r2SCAN run on Ni₄WNb₃Ge₄ (Pm, monoclinic) finished: DOS near EF (about ±0.4 eV) = 0.537 states/eV per atom, energy of mixing ΔE_mix (reference states: NbNiGe and WNiGe, both in space group Pnma) = -6.569 meV atom⁻¹
HSE06 run on V3CrMn (Cmcm), (001) surface, 8.1 Å film finished: theoretical band gap = 0.0 eV
HSE06 run on CsH (P-6m2), neutral Li interstitial, 36-atom cell finished: theoretical largest eigenvalue gap in the neighborhood of the Fermi level = 3.450 eV, theoretical ε(lowest unoccupied) − ε(highest occupied) = 0.000 eV; vs lab value: CsH (Fm-3m): band gap = 4.4 eV (at zero pressure)
LDA run on Pt₇V (I4/mmm, tetragonal) finished: DOS near EF (about ±0.2 eV) = 1.286 states/eV per atom, spin polarization around the Fermi energy = 17.47 %, largest local magnetic moment (spin contribution) = 0.558 μ_B